Simulation summary

triclinic AuNa4I2Cl in P-1
functional: HSE
calculated energy band gap: 2.74 eV